Relaxed structures from a DFT study of interstitial Li at the threading edge (a-type) dislocation in AlN (P63mc)

They can include metastable forms and reference structures, such as a clean host or a free molecule. Learned potentials proposed many of the starting structures, and made any amorphous part.

The defect in the perfect supercell (Al336LiN336, charge +1), relaxed in r2SCAN:
673
Lattice="17.088 -18.8346 0 20.1949 18.8346 0 0 0 9.9566" pbc="T T T"
Al 17.104 -17.031 0.012
Al 32.615 -0.9 0.017
Al 35.735 -0.9 0.017
Al 31.051 1.804 0.012
Al 34.175 1.802 0.017
Al 17.087 15.228 0.012
N 17.087 -17.04 1.908
N 15.538 -14.344 1.885
N 18.641 -14.349 1.891
N 21.748 -14.35 1.887
N 10.871 -11.656 1.886
N 13.98 -11.657 1.887
N 17.089 -11.656 1.885
N 20.195 -11.658 1.886
N 23.301 -11.659 1.884
N 9.319 -8.967 1.884
N 12.426 -8.967 1.884
N 15.534 -8.967 1.884
N 18.641 -8.967 1.884
N 21.748 -8.968 1.884
N 24.854 -8.969 1.884
N 7.766 -6.277 1.884
N 10.873 -6.277 1.883
N 13.98 -6.277 1.883
N 17.087 -6.277 1.883
N 20.194 -6.277 1.883
N 23.3 -6.278 1.883
N 26.407 -6.279 1.884
N 29.513 -6.281 1.886
N 6.213 -3.587 1.885
N 9.32 -3.587 1.883
N 12.427 -3.587 1.882
N 15.533 -3.587 1.882
N 18.64 -3.587 1.882
N 21.747 -3.587 1.883
N 24.853 -3.587 1.884
N 27.96 -3.588 1.887
N 31.065 -3.594 1.885
N 1.56 -0.895 1.885
N 4.662 -0.896 1.886
N 7.768 -0.896 1.884
N 10.874 -0.896 1.882
N 13.98 -0.896 1.881
N 17.087 -0.896 1.881
N 20.193 -0.896 1.882
N 23.299 -0.896 1.884
N 26.404 -0.896 1.886
N 29.507 -0.895 1.885
N 32.616 -0.9 1.919
N 35.734 -0.9 1.919
N 3.106 1.795 1.891
N 6.213 1.795 1.885
N 9.32 1.794 1.883
N 12.427 1.794 1.882
N 15.533 1.794 1.882
N 18.64 1.794 1.882
N 21.746 1.794 1.883
N 24.853 1.795 1.886
N 27.96 1.794 1.891
N 31.068 1.794 1.908
N 34.175 1.801 1.919
N 7.766 4.485 1.884
N 10.873 4.485 1.883
N 13.98 4.485 1.882
N 17.087 4.485 1.883
N 20.193 4.485 1.883
N 23.3 4.485 1.885
N 26.407 4.485 1.887
N 29.514 4.485 1.892
N 32.616 4.491 1.885
N 9.319 7.175 1.883
N 12.426 7.175 1.883
N 15.533 7.175 1.884
N 18.64 7.175 1.884
N 21.747 7.175 1.885
N 24.854 7.175 1.885
N 27.96 7.176 1.886
N 10.873 9.865 1.884
N 13.98 9.865 1.886
N 17.087 9.866 1.887
N 20.194 9.865 1.886
N 23.301 9.865 1.885
N 26.407 9.866 1.885
N 15.533 12.556 1.891
N 18.64 12.556 1.891
N 21.748 12.554 1.886
N 24.854 12.556 1.885
N 17.087 15.247 1.908
N 20.196 15.24 1.885
N 23.302 15.247 1.887
Al 13.98 -15.215 2.46
Al 17.091 -15.238 2.483
Al 20.199 -15.244 2.478
Al 18.644 -12.55 2.476
Al 21.75 -12.554 2.475
Al 12.423 -12.543 2.475
Al 15.537 -12.543 2.475
Al 10.872 -9.859 2.474
Al 13.98 -9.858 2.474
Al 17.089 -9.859 2.474
Al 20.195 -9.862 2.474
Al 23.301 -9.865 2.473
Al 26.406 -9.867 2.473
Al 9.32 -7.172 2.473
Al 12.427 -7.171 2.473
Al 15.534 -7.171 2.473
Al 18.641 -7.172 2.472
Al 21.746 -7.174 2.473
Al 24.852 -7.176 2.473
Al 27.957 -7.18 2.474
Al 4.665 -4.487 2.475
Al 7.769 -4.484 2.473
Al 10.875 -4.482 2.472
Al 13.981 -4.482 2.471
Al 17.087 -4.482 2.471
Al 20.192 -4.483 2.472
Al 23.297 -4.485 2.473
Al 26.401 -4.487 2.474
Al 29.505 -4.493 2.475
Al 3.118 -1.796 2.475
Al 6.219 -1.794 2.474
Al 9.323 -1.793 2.472
Al 12.428 -1.792 2.471
Al 15.533 -1.793 2.471
Al 18.639 -1.793 2.471
Al 21.744 -1.793 2.472
Al 24.847 -1.794 2.474
Al 27.948 -1.797 2.475
Al 31.04 -1.809 2.46
Al 34.175 -1.799 2.489
Al 1.562 0.897 2.483
Al 4.666 0.898 2.476
Al 7.77 0.898 2.473
Al 10.875 0.898 2.472
Al 13.98 0.897 2.471
Al 17.086 0.897 2.471
Al 20.192 0.897 2.472
Al 23.297 0.897 2.474
Al 26.401 0.897 2.477
Al 29.504 0.897 2.484
Al 32.616 0.9 2.489
Al 35.733 0.901 2.49
Al 6.216 3.589 2.475
Al 9.321 3.588 2.473
Al 12.427 3.587 2.472
Al 15.533 3.587 2.472
Al 18.639 3.587 2.472
Al 21.745 3.588 2.473
Al 24.851 3.588 2.475
Al 27.956 3.591 2.479
Al 31.064 3.597 2.484
Al 7.767 6.279 2.473
Al 10.873 6.277 2.473
Al 13.979 6.277 2.473
Al 17.086 6.276 2.473
Al 20.193 6.277 2.473
Al 23.299 6.278 2.474
Al 26.405 6.28 2.475
Al 29.512 6.284 2.477
Al 12.425 8.966 2.474
Al 15.532 8.965 2.475
Al 18.64 8.966 2.475
Al 21.748 8.966 2.475
Al 24.855 8.968 2.474
Al 27.96 8.972 2.474
Al 13.976 11.654 2.476
Al 17.087 11.654 2.478
Al 20.197 11.654 2.477
Al 23.304 11.656 2.475
Al 26.41 11.66 2.474
Al 15.528 14.342 2.483
Al 18.646 14.342 2.483
Al 21.756 14.342 2.475
Al 20.221 17.026 2.46
N 13.98 -15.188 4.361
N 17.082 -15.247 4.385
N 20.193 -15.247 4.378
N 18.64 -12.555 4.376
N 21.747 -12.556 4.374
N 12.423 -12.544 4.376
N 15.537 -12.544 4.376
N 10.872 -9.861 4.374
N 13.98 -9.861 4.374
N 17.088 -9.861 4.374
N 20.194 -9.865 4.373
N 23.3 -9.866 4.373
N 26.406 -9.867 4.373
N 9.32 -7.173 4.373
N 12.427 -7.173 4.373
N 15.534 -7.173 4.372
N 18.64 -7.173 4.372
N 21.747 -7.175 4.372
N 24.852 -7.176 4.373
N 27.958 -7.178 4.374
N 4.663 -4.486 4.374
N 7.768 -4.484 4.373
N 10.874 -4.483 4.372
N 13.98 -4.483 4.371
N 17.087 -4.483 4.371
N 20.193 -4.483 4.372
N 23.299 -4.484 4.372
N 26.403 -4.486 4.374
N 29.506 -4.493 4.376
N 3.118 -1.796 4.376
N 6.217 -1.794 4.374
N 9.321 -1.793 4.372
N 12.427 -1.793 4.371
N 15.533 -1.793 4.371
N 18.64 -1.793 4.371
N 21.745 -1.793 4.372
N 24.85 -1.794 4.374
N 27.948 -1.796 4.376
N 31.017 -1.823 4.361
N 34.175 -1.772 4.407
N 1.549 0.894 4.385
N 4.66 0.897 4.376
N 7.767 0.897 4.373
N 10.873 0.898 4.372
N 13.98 0.898 4.371
N 17.087 0.898 4.371
N 20.193 0.897 4.372
N 23.3 0.897 4.373
N 26.407 0.897 4.377
N 29.517 0.894 4.385
N 32.64 0.887 4.407
N 35.71 0.886 4.407
N 6.212 3.588 4.374
N 9.319 3.588 4.372
N 12.426 3.588 4.371
N 15.533 3.588 4.371
N 18.64 3.588 4.372
N 21.747 3.588 4.373
N 24.854 3.588 4.375
N 27.962 3.587 4.379
N 31.072 3.587 4.385
N 7.765 6.278 4.373
N 10.873 6.278 4.372
N 13.98 6.279 4.372
N 17.087 6.279 4.373
N 20.194 6.279 4.373
N 23.301 6.278 4.374
N 26.408 6.278 4.375
N 29.515 6.279 4.377
N 12.426 8.969 4.373
N 15.533 8.969 4.374
N 18.64 8.969 4.375
N 21.748 8.969 4.374
N 24.855 8.968 4.374
N 27.961 8.97 4.374
N 13.979 11.66 4.376
N 17.087 11.661 4.378
N 20.194 11.66 4.377
N 23.304 11.657 4.375
N 26.409 11.659 4.374
N 21.756 14.341 4.376
N 15.532 14.355 4.385
N 18.642 14.355 4.385
N 20.245 17.012 4.361
Al 32.53 -0.95 4.894
Al 35.82 -0.949 4.894
Al 34.175 1.9 4.894
Al 17.095 -17.036 4.978
Al 15.548 -14.321 4.971
Al 18.647 -14.344 4.968
Al 21.751 -14.347 4.965
Al 20.197 -11.655 4.964
Al 23.302 -11.658 4.963
Al 10.868 -11.648 4.966
Al 13.98 -11.647 4.965
Al 17.093 -11.648 4.965
Al 9.318 -8.964 4.963
Al 12.426 -8.963 4.963
Al 15.535 -8.962 4.963
Al 18.643 -8.963 4.963
Al 21.748 -8.967 4.962
Al 24.853 -8.97 4.962
Al 7.768 -6.277 4.963
Al 10.874 -6.275 4.962
Al 13.98 -6.274 4.961
Al 17.087 -6.275 4.961
Al 20.194 -6.276 4.961
Al 23.299 -6.278 4.962
Al 26.403 -6.281 4.963
Al 29.508 -6.289 4.966
Al 6.218 -3.588 4.963
Al 9.322 -3.586 4.962
Al 12.428 -3.585 4.961
Al 15.534 -3.585 4.96
Al 18.639 -3.586 4.961
Al 21.745 -3.587 4.961
Al 24.849 -3.589 4.963
Al 27.951 -3.593 4.965
Al 31.05 -3.614 4.971
Al 1.584 -0.898 4.971
Al 4.672 -0.896 4.966
Al 7.772 -0.896 4.963
Al 10.875 -0.896 4.961
Al 13.981 -0.896 4.96
Al 17.086 -0.896 4.96
Al 20.191 -0.896 4.961
Al 23.295 -0.896 4.963
Al 26.395 -0.897 4.966
Al 29.483 -0.899 4.971
Al 3.114 1.797 4.968
Al 6.218 1.796 4.964
Al 9.322 1.795 4.962
Al 12.428 1.794 4.961
Al 15.533 1.794 4.96
Al 18.639 1.794 4.961
Al 21.744 1.794 4.962
Al 24.849 1.795 4.964
Al 27.953 1.796 4.968
Al 31.06 1.798 4.978
Al 7.768 4.485 4.963
Al 10.874 4.484 4.961
Al 13.98 4.484 4.961
Al 17.086 4.483 4.961
Al 20.192 4.484 4.962
Al 23.298 4.485 4.963
Al 26.403 4.486 4.965
Al 29.508 4.49 4.968
Al 32.607 4.513 4.971
Al 9.32 7.174 4.962
Al 12.426 7.173 4.962
Al 15.533 7.172 4.962
Al 18.64 7.173 4.963
Al 21.746 7.173 4.963
Al 24.853 7.175 4.964
Al 27.958 7.178 4.965
Al 10.871 9.862 4.963
Al 13.978 9.861 4.964
Al 17.086 9.861 4.965
Al 20.194 9.861 4.965
Al 23.302 9.862 4.964
Al 26.408 9.866 4.963
Al 15.532 12.549 4.968
Al 18.642 12.549 4.968
Al 21.753 12.546 4.966
Al 24.858 12.554 4.964
Al 17.087 15.239 4.978
Al 20.211 15.221 4.971
Al 23.311 15.242 4.965
Li 34.175 0.001 6.074
N 17.103 -17.031 6.878
N 15.532 -14.357 6.87
N 18.644 -14.346 6.867
N 21.749 -14.349 6.864
N 10.873 -11.66 6.866
N 13.98 -11.66 6.864
N 17.087 -11.66 6.865
N 20.195 -11.658 6.864
N 23.301 -11.659 6.862
N 9.319 -8.968 6.863
N 12.426 -8.968 6.863
N 15.534 -8.968 6.863
N 18.641 -8.968 6.862
N 21.748 -8.968 6.862
N 24.854 -8.968 6.862
N 7.766 -6.277 6.863
N 10.873 -6.277 6.862
N 13.98 -6.277 6.861
N 17.087 -6.277 6.861
N 20.194 -6.277 6.861
N 23.301 -6.277 6.862
N 26.408 -6.278 6.863
N 29.515 -6.277 6.865
N 6.212 -3.587 6.863
N 9.32 -3.587 6.862
N 12.427 -3.587 6.861
N 15.533 -3.587 6.86
N 18.64 -3.587 6.86
N 21.747 -3.587 6.861
N 24.854 -3.587 6.863
N 27.962 -3.586 6.864
N 31.073 -3.582 6.87
N 1.545 -0.894 6.87
N 4.658 -0.896 6.865
N 7.766 -0.896 6.862
N 10.873 -0.896 6.861
N 13.98 -0.896 6.86
N 17.087 -0.896 6.86
N 20.193 -0.896 6.861
N 23.3 -0.896 6.862
N 26.408 -0.896 6.865
N 29.521 -0.894 6.87
N 32.651 -0.879 6.851
N 35.698 -0.879 6.851
N 3.111 1.796 6.867
N 6.214 1.795 6.864
N 9.32 1.794 6.861
N 12.427 1.794 6.86
N 15.533 1.794 6.86
N 18.64 1.794 6.86
N 21.746 1.794 6.862
N 24.852 1.795 6.864
N 27.956 1.796 6.867
N 31.052 1.804 6.878
N 34.175 1.76 6.851
N 7.767 4.485 6.862
N 10.873 4.485 6.861
N 13.98 4.485 6.861
N 17.087 4.485 6.861
N 20.193 4.485 6.862
N 23.3 4.485 6.863
N 26.406 4.486 6.865
N 29.511 4.488 6.868
N 32.623 4.478 6.87
N 9.32 7.175 6.862
N 12.426 7.175 6.862
N 15.533 7.175 6.862
N 18.64 7.175 6.863
N 21.747 7.175 6.863
N 24.853 7.176 6.864
N 27.96 7.177 6.864
N 10.873 9.866 6.863
N 13.979 9.864 6.864
N 17.087 9.864 6.865
N 20.194 9.864 6.864
N 23.3 9.866 6.864
N 26.407 9.867 6.863
N 15.532 12.552 6.867
N 18.641 12.552 6.867
N 21.746 12.557 6.866
N 24.854 12.557 6.864
N 17.087 15.228 6.878
N 23.3 15.248 6.864
N 20.189 15.252 6.87
Al 13.98 -4.482 7.45
Al 17.087 -4.482 7.45
Al 12.428 -1.793 7.45
Al 15.533 -1.793 7.449
Al 18.639 -1.793 7.45
Al 13.98 0.897 7.449
Al 17.086 0.897 7.449
Al 12.427 3.587 7.45
Al 15.533 3.587 7.45
Al 13.98 -15.249 7.459
Al 17.099 -15.231 7.463
Al 20.201 -15.242 7.457
Al 21.75 -12.553 7.453
Al 12.427 -12.549 7.456
Al 15.533 -12.549 7.456
Al 18.645 -12.549 7.455
Al 10.873 -9.861 7.453
Al 13.98 -9.86 7.453
Al 17.088 -9.861 7.453
Al 20.195 -9.862 7.452
Al 23.301 -9.865 7.451
Al 26.407 -9.867 7.451
Al 9.32 -7.173 7.452
Al 12.427 -7.172 7.451
Al 15.534 -7.171 7.451
Al 18.64 -7.172 7.451
Al 21.747 -7.173 7.451
Al 24.852 -7.176 7.451
Al 27.958 -7.178 7.453
Al 4.663 -4.486 7.453
Al 7.769 -4.484 7.452
Al 10.874 -4.483 7.45
Al 20.193 -4.483 7.45
Al 23.298 -4.484 7.451
Al 26.403 -4.486 7.453
Al 29.509 -4.487 7.456
Al 34.175 -1.863 7.519
Al 3.111 -1.796 7.456
Al 6.217 -1.794 7.453
Al 9.322 -1.793 7.451
Al 21.744 -1.793 7.451
Al 24.85 -1.794 7.453
Al 27.955 -1.797 7.456
Al 31.07 -1.792 7.459
Al 1.572 0.901 7.463
Al 4.668 0.898 7.455
Al 7.77 0.898 7.452
Al 10.875 0.898 7.45
Al 20.192 0.897 7.45
Al 23.296 0.897 7.452
Al 26.399 0.898 7.455
Al 29.495 0.9 7.463
Al 32.561 0.932 7.52
Al 35.789 0.932 7.519
Al 6.217 3.589 7.453
Al 9.322 3.588 7.451
Al 18.639 3.587 7.45
Al 21.745 3.587 7.451
Al 24.85 3.589 7.454
Al 27.954 3.592 7.457
Al 31.055 3.603 7.464
Al 7.767 6.279 7.452
Al 10.873 6.277 7.451
Al 13.979 6.276 7.451
Al 17.086 6.276 7.451
Al 20.193 6.277 7.452
Al 23.299 6.278 7.452
Al 26.405 6.281 7.454
Al 29.51 6.285 7.456
Al 12.425 8.966 7.452
Al 15.532 8.965 7.453
Al 18.64 8.965 7.453
Al 21.748 8.966 7.453
Al 24.854 8.969 7.453
Al 27.96 8.972 7.453
Al 13.976 11.652 7.455
Al 17.087 11.651 7.457
Al 20.197 11.652 7.456
Al 23.303 11.658 7.454
Al 26.409 11.66 7.452
Al 15.526 14.332 7.463
Al 18.647 14.332 7.463
Al 21.753 14.348 7.456
Al 20.192 17.043 7.458
N 13.98 -4.484 9.35
N 17.087 -4.484 9.35
N 20.193 -4.484 9.35
N 12.427 -1.793 9.349
N 15.533 -1.793 9.349
N 18.64 -1.793 9.349
N 10.873 0.897 9.35
N 13.98 0.898 9.349
N 17.087 0.897 9.349
N 12.426 3.588 9.35
N 15.533 3.588 9.35
N 13.98 -15.255 9.358
N 17.089 -15.247 9.362
N 20.194 -15.246 9.357
N 12.427 -12.556 9.354
N 15.533 -12.556 9.354
N 18.64 -12.555 9.355
N 21.747 -12.556 9.353
N 10.873 -9.865 9.353
N 13.98 -9.865 9.352
N 17.087 -9.864 9.352
N 20.194 -9.865 9.352
N 23.3 -9.865 9.351
N 26.407 -9.866 9.351
N 9.32 -7.174 9.351
N 12.427 -7.174 9.351
N 15.533 -7.174 9.351
N 18.64 -7.174 9.35
N 21.747 -7.174 9.351
N 24.853 -7.175 9.351
N 27.96 -7.175 9.352
N 4.659 -4.484 9.353
N 7.766 -4.484 9.351
N 10.873 -4.484 9.35
N 23.3 -4.484 9.351
N 26.407 -4.484 9.352
N 29.514 -4.484 9.354
N 3.106 -1.794 9.354
N 6.213 -1.794 9.352
N 9.32 -1.793 9.351
N 21.747 -1.793 9.35
N 24.853 -1.794 9.352
N 27.961 -1.794 9.354
N 31.075 -1.789 9.358
N 34.175 -1.798 9.391
N 1.553 0.899 9.362
N 4.66 0.897 9.355
N 7.767 0.897 9.351
N 20.193 0.897 9.35
N 23.3 0.897 9.352
N 26.407 0.897 9.355
N 29.514 0.899 9.362
N 32.618 0.899 9.392
N 35.732 0.9 9.392
N 6.213 3.588 9.353
N 9.319 3.588 9.351
N 18.64 3.588 9.35
N 21.747 3.588 9.351
N 24.854 3.588 9.353
N 27.961 3.588 9.357
N 31.066 3.588 9.362
N 7.766 6.279 9.351
N 10.873 6.278 9.351
N 13.98 6.279 9.351
N 17.087 6.279 9.351
N 20.194 6.279 9.351
N 23.301 6.279 9.352
N 26.408 6.279 9.354
N 29.514 6.279 9.355
N 12.426 8.969 9.352
N 15.533 8.969 9.353
N 18.64 8.969 9.353
N 21.748 8.969 9.353
N 24.855 8.969 9.352
N 27.961 8.97 9.353
N 13.979 11.659 9.355
N 17.087 11.659 9.357
N 20.194 11.659 9.355
N 23.301 11.66 9.353
N 26.408 11.66 9.352
N 15.535 14.349 9.362
N 18.639 14.349 9.362
N 21.747 14.351 9.354
N 20.186 17.046 9.358
Al 15.539 -14.342 9.943
Al 18.647 -14.343 9.948
Al 21.752 -14.347 9.943
Al 10.871 -11.654 9.943
Al 13.98 -11.653 9.943
Al 17.09 -11.653 9.943
Al 20.197 -11.655 9.943
Al 23.303 -11.658 9.941
Al 9.319 -8.966 9.941
Al 12.426 -8.964 9.941
Al 15.534 -8.964 9.941
Al 18.642 -8.965 9.941
Al 21.748 -8.967 9.94
Al 24.854 -8.969 9.94
Al 7.767 -6.277 9.941
Al 10.874 -6.276 9.94
Al 13.98 -6.275 9.94
Al 17.087 -6.275 9.939
Al 20.193 -6.276 9.939
Al 23.299 -6.278 9.94
Al 26.405 -6.28 9.941
Al 29.511 -6.283 9.943
Al 6.216 -3.587 9.941
Al 9.322 -3.586 9.94
Al 12.428 -3.586 9.939
Al 15.534 -3.586 9.939
Al 18.64 -3.586 9.939
Al 21.745 -3.587 9.94
Al 24.85 -3.588 9.941
Al 27.956 -3.59 9.943
Al 31.064 -3.595 9.943
Al 1.561 -0.896 9.943
Al 4.665 -0.896 9.943
Al 7.77 -0.896 9.941
Al 10.875 -0.896 9.939
Al 13.98 -0.896 9.938
Al 17.086 -0.896 9.938
Al 20.192 -0.896 9.939
Al 23.297 -0.896 9.941
Al 26.401 -0.897 9.943
Al 29.505 -0.896 9.943
Al 3.115 1.798 9.948
Al 6.218 1.795 9.942
Al 9.322 1.795 9.94
Al 12.428 1.794 9.939
Al 15.533 1.794 9.939
Al 18.639 1.794 9.939
Al 21.744 1.794 9.94
Al 24.849 1.795 9.943
Al 27.952 1.797 9.948
Al 7.769 4.485 9.941
Al 10.874 4.484 9.94
Al 13.98 4.484 9.939
Al 17.086 4.483 9.94
Al 20.192 4.484 9.94
Al 23.298 4.485 9.941
Al 26.403 4.487 9.944
Al 29.507 4.491 9.949
Al 32.616 4.492 9.943
Al 9.32 7.175 9.94
Al 12.426 7.173 9.94
Al 15.533 7.172 9.941
Al 18.64 7.173 9.941
Al 21.746 7.174 9.941
Al 24.852 7.176 9.942
Al 27.958 7.179 9.943
Al 10.872 9.863 9.941
Al 13.978 9.861 9.943
Al 17.086 9.861 9.944
Al 20.194 9.861 9.943
Al 23.301 9.864 9.942
Al 26.407 9.867 9.942
Al 15.531 12.547 9.948
Al 18.642 12.547 9.948
Al 21.75 12.552 9.943
Al 24.856 12.555 9.942
Al 20.197 15.24 9.943
Al 23.305 15.245 9.944
